DFT results

compound, case, functional, remark, "log10(net TOF / s⁻¹) at 150 °C, without competing reactions", "log10(net TOF / s⁻¹) at 250 °C, without competing reactions", "log10(net TOF / s⁻¹) at 350 °C, without competing reactions"
clean (111) facet of Cu, "reaction Hf(NMe2)4 → Hf(NMe2)3* + NMe2* (Hf(NMe2)4 = tetrakis(dimethylamido)hafnium) at a full inhibitor layer of 1,3-diisopropylimidazol-2-ylidene (bound by IiPr → IiPr*; 1.3 per nm²), A = 1.48 nm², P = 10 Pa", transition-state theory on rev-vdW-DF2//r2SCAN+rVV10, "not checked against measurements; an unconfirmed saddle; the inhibitors move aside, over an unknown barrier; the product can fall back, so it assumes a further step that takes 1 s; with estimated vibrations", -34.7, -31.6, -29.4